Compound	Space group	Functional	Remark	Result
Ti2HfSb	P4/mmm	MS-PBEl	-	density of states within about 0.2 eV of the Fermi energy 1.119 states/eV per atom; average Fermi velocity 2.477 10⁵ m/s
NiRhLaP2	#119	WC	-	computed energy gap 0.00 eV
BaSe2Te	Cc	HSE06 hybrid DFT	doubtful: it relaxed to a cell whose proportions differ from the given one's by over 8%	V/N 38.4 Å3/atom
BiMgSrH	#129	SevenNet-l3i5 (machine-learned potential)	-	lowest ω_opt(Γ) (< 0 if imaginary) 31.45 1/cm